First-principles data

PBEsol gives Mn2MoRu4Zr (R-3m) (+0.75% equibiaxial strain in (0001)) a lattice constant a of 4.365 Å, a lattice constant c of 21.18 Å, a crystallographic density Dx of 9.995 g cm⁻³, a ⟨dNN⟩ of 2.590 Å, a minimum first-shell distance around Mn of 2.576 Å and a longest Mn–neighbour distance in the first coordination sphere of 3.079 Å.

WC predicts that BaO6PbZr2 (Amm2) has a calculated bandgap energy of 3.42 eV.

PBE predicts that HfZr3Si8 (Amm2) (remark: doubtful: it includes the strain energy of another functional's geometry) has a formation enthalpy of -0.63 eV per atom.

PBE+D3(BJ) predicts that SnTe8TiZr2 (P2/m) (uniaxially strained by +1% along [100]) has a longest Te–neighbour distance in the first coordination sphere of 3.044 Å and a mean lateral strain ε_lat of -0.189 %.